DFT results

non-crystalline Ga-Zn oxide of metal composition Ga:Zn = 5:1, Ga atom (with a share of the trapped electrons; neighbours O at 1.85, 1.91 and 1.97 Å; nearest metal Zn at 2.51 Å; 4.21 Å from the defect) at interstitial H (charge -1; as a hydroxyl; nearest metals Ga at 2.4 Å, Ga at 2.6 Å, Zn at 2.6 Å, Ga at 2.7 Å and Zn at 2.9 Å) by LAK on r2SCAN geometries (remark: such values missed their lab check; a learned potential made the glass; metals trap two of the electrons; includes a lasting rearrangement of the glass) => gallium-71 quadrupolar coupling C_Q -28.8 MHz, asymmetry parameter η of the electric field gradient tensor 0.48
MgO(100) clean surface, reaction H2 → H* + H* (dissociative adsorption), 1.41 nm² cell by RPBE//r2SCAN+rVV10 (remark: not checked against measurements) => adsorption energy prior to reaction, negative for binding 0.05 eV
GaN (space group P63mc) doped with 1.2×10²¹ cm⁻³ Sn (2.78% of the N sublattice), periodic array of neutral dopants, at the undoped r2SCAN lattice, no spin-orbit coupling by LAK on r2SCAN geometries (remark: not checked against measurements) => calculated mean position of the second-lowest minority-spin-channel impurity band within the gap with respect to the valence-band top 1.82 eV, calculated bottom of the second-lowest minority-spin impurity band in the gap above the valence band edge 1.55 eV, calculated second-lowest minority-spin in-gap impurity band, top above E_VBM 2.37 eV, band filling of the second-lowest minority-channel impurity band inside the gap 86 %, fraction on Sn of the second-lowest minority-spin impurity band in the band gap 37 %, neighbor-atom character around Sn of the second-lowest in-gap impurity band in the minority-spin channel 27 %
In2O3 (amorphous), O atom (bonded to 4 In; 3.51 Å from the defect) at interstitial H (charge -1; as H on metal; nearest metals In at 2.1 Å, In at 2.2 Å, In at 2.4 Å, In at 2.5 Å and In at 3.2 Å) by r2SCAN (remark: not checked against measurements; a learned potential made the glass; usually not the lowest form at this charge; includes a lasting rearrangement of the glass; without the cell's charged background, about 0.2 eV higher per unit of positive charge; with the core hole its sign may differ) => initial-state O 1s core-level binding energy shift relative to the O average in the defect-free film 0.00 eV, initial-state chemical shift of the O 1s XPS binding energy from the same atom's defect-free value -0.24 eV
TaC (space group Fm-3m), randomly placed Cu atoms on Ta sites, 12.0 per 100 lattice sites, or 24% of the Ta sites, atoms at rest, averaged over directions by PBEsol + Kubo-Greenwood (remark: not fully relaxed) => electrical resistivity in the T → 0 limit 132 μΩ-cm, concentration-normalised residual resistivity of the defects 11 μΩ cm per % of sites
non-crystalline In-Ga oxide of metal composition In:Ga = 1:1, O atom (of a hydroxyl; neighbours Ga at 1.90 Å (which has 5 O), In at 2.08 Å (5 O); H at 0.966 Å; 0.97 Å from the defect) at interstitial H (charge +1; as a hydroxyl; nearest metals In at 2.5 Å, Ga at 2.5 Å, Ga at 2.7 Å, Ga at 3.1 Å and Ga at 3.1 Å) by LAK on r2SCAN geometries (remark: such values missed their lab check; a learned potential made the glass; includes a lasting rearrangement of the glass; the sign means little, as η is near 1) => ¹⁷O QCC (C_Q) -7.08 MHz, asymmetry parameter η of the electric field gradient tensor 0.77
Ge(110)–H (one H per surface Ge) after uptake of 26.5 O per nm², 1.36 nm² cell by r2SCAN+rVV10 (remark: a rebuilt layer, which a real surface needn't reach) => mean Bader charge before the modification, lifted surface Ge bonded to 4 O of the added atoms 0.31 e, average Bader atomic charge after the modification, for lifted surface Ge bonded to 4 of the added O 2.51 e
ZrSSe (S-Zr-Se from the top) on SnSe2 halfway between AbC AcB and AbC BaC stacking, sites lettered from the bottom, anions in capitals, strained to a common lattice by r2SCAN+rVV10 (remark: not checked against measurements) => relative stacking energy (AbC AcB set to zero) 9.04 meV per unit cell, interlayer distance between facing atomic planes 3.259 Å, electrostatic potential of the top vacuum region relative to the bottom one 45.3 mV
amorphous In-Zn oxide (In:Zn = 1:1), O atom (bonded to 2 In and 2 Zn at 2.02 to 2.17 Å), defect-free, quenched sample 5 by r2SCAN (remark: such values missed their lab check; a learned potential made the glass) => ¹⁷O QCC (C_Q) 2.10 MHz, asymmetry parameter η of the electric field gradient tensor 0.57
hydroxyl-covered (0001) face of hexagonal La2O3 with an areal density of 10.0 OH nm⁻², reaction OH* + HCOOH → O2CH* + H2O (surface group's replacement), 1.20 nm² cell by HSE06-D3(BJ)//r2SCAN+rVV10 (remark: not checked against measurements; the product isn't quite the equation's) => net reaction energy including product desorption, from separated reactants to separated products -0.93 eV, reaction energy from separated reactants to adsorbed products, before desorption -1.33 eV, energy cost of desorbing the gaseous product from the surface 0.40 eV
non-crystalline In-Zn oxide of metal composition In:Zn = 5:1, O atom (neighbours In at 2.10 Å (which has 5 O), In at 2.14 Å (5 O), In at 2.19 Å (5 O); 3.18 Å from the defect) at an O vacancy (charge +2; the missing O was bonded to 3 In; nearest metals In at 2.3 Å, In at 2.5 Å, In at 3.2 Å, In at 3.6 Å and In at 3.7 Å) by r2SCAN ΔSCF (remark: not checked against measurements; a learned potential made the glass; includes a lasting rearrangement of the glass; without the cell's charged background, about 0.2 eV higher per unit of positive charge) => O 1s XPS binding energy shift vs. the mean over O atoms in the defect-free film -0.02 eV
α-aluminum(III) oxide (space group No. 167), Y-Y pair (Y_Al–Y_Al), charge -1, spin 1/2, about C1 symmetry, nucleus: Y with 7 O at 2.08 to 3.05 Å, part of the defect and with the most spin by r2SCAN on HSE06 geometries (remark: hardly checked against measurements for such a metal; the orbital term is left out, and may be large; the isotropic part lacks core polarization) => isotropic hyperfine constant a of yttrium-89 -74.0 MHz, axial component b of the ⁸⁹Y hyperfine tensor (where A∥ = a + 2b) -7.15 MHz